1. Al1 Cu2 Ga1 O4 (space group #164), neutral Cu monovacancy (V_Cu), Cu-rich regime: r2SCAN meta-GGA E_form 1.07 eV
2. beta-lithium orthotantalate, Mg-for-Li substitution (Mg_Li), on the 8f position with (x, y, z) = (0.04, 0.1, 0.13): r2SCAN with HSE06 band edges (remark: further charges may be stable) donor level (+1/0) above E_v 4.85 eV, donor level (+1/0) below E_c 1.36 eV
3. AgCu3In4Te8 (space group P1), (-211) surface, ending in half a plane of Te over AgCu3In4Te4, from the bulk band edges: r2SCAN+rVV10 EA 4.38 eV
4. Ru1 Sm3 (010) surface (space group #62), Sm termination above SmRu: r2SCAN meta-GGA tensile surface stress τ averaged over in-plane directions 1.1 N/m